DFT results

Crystal & System & Theory & Remark & Closest Si(ads)–Ru(surf) contact [Å] & d_min(Si_ads-Si_surf) [Å] & Maximum Si–H bond distance in the adsorbate [Å] & Intra-adsorbate Si–Cl bond length [Å] \\
\hline
adsorbed SiH2Cl on the mixed Ru/Si-terminated (110) surface of CsCl-type RuSi with a precoverage of 12.3 O atoms per nm² & periodic surface cell of 0.97 square nanometres & rev-vdW-DF2 & the surface itself rearranges; the layer rearranges into a lower form than its reference; the search may have missed a lower arrangement of the layer; may include a further rebuilding of the surface & 2.50 & 2.92 & 1.50 & 2.08 \\